First-principles data

According to r2SCAN+rVV10 with HSE06 band edges, a MoₓW₁₋ₓS₂ (x = 0.75)/MoTe₂ van der Waals heterostructure (remark: this method failed a lab check: barrier for holes) has a hole barrier from the lower sheet into the upper of 1.01 eV.
At the r2SCAN+rVV10 with HSE06 band edges level, the MgCN₂(112̄0) [R3̄m]/InN(101̄0) [P6₃mc] heterointerface shows a valence offset (film less substrate) of -0.419 eV and a conduction offset (film less substrate) of 3.92 eV.
According to r2SCAN, La3Ni4P4 [Immm] has a formation energy of -1.17 eV per atom.
According to r2SCAN+rVV10, R32 Ni3Se2(10-11) on P4/nmm AgLaOS(102) (remark: this method failed a lab check: work of separation) has a work of separation of 1.12 J/m².
According to r2SCAN, Fe₇GaAl₄ [Cm, No. 8] has a density of 6.21 g/cm³, an energy above competing phases of 61 meV/atom, a cohesive energy of 4.31 eV/atom and a states at Fermi level of 0.49 per eV per atom.
At the r2SCAN+rVV10 level, I4/mcm Mo5Si3(101) on P21/c MoO2(100), fit 2 shows a work of separation of 2.48 J/m², a shortest distance across of 1.74 Å and a contact potential of 0.183 eV.
According to r2SCAN+rVV10, Hf(0001) [P6₃/mmc] on a BaMg₂Bi₂(0001) [P3̄m1] substrate has a shortest distance across of 2.98 Å and an interface dipole of 1.66 eV.
According to r2SCAN, YAlTe₃ [Pnma, No. 62] has a smallest cell that fits 4H-SiC(0001) within 2% of 148 Å² and a strain at the best simple match to 4H-SiC(0001) of 24.2 %.
At the r2SCAN+rVV10 level, FeAl₃Si₂(001) [Pbcn] on a Mg₂NF(001) [I4₁/amd] substrate shows a shortest distance across of 1.93 Å and an interface dipole of 2.95 eV.
According to r2SCAN+rVV10, I4/mmm TiGa3(001) on Fm-3m K2S(111) has a shortest distance across of 2.37 Å and an interface dipole of 2.36 eV.
At the r2SCAN+rVV10 level, C2221 BaNb2O6(021) on F-43m GaAs(100) shows a work of separation of 0.525 J/m², a shortest distance across of 1.91 Å and an interface dipole of -1.95 eV.
At the r2SCAN+rVV10 level, InP(110) [F4̄3m] on a Gd₃Ga₅O₁₂(110) [Ia3̄d] substrate shows a work of separation of 1.15 J/m², a shortest distance across of 2.14 Å and an interface dipole of 1.29 eV.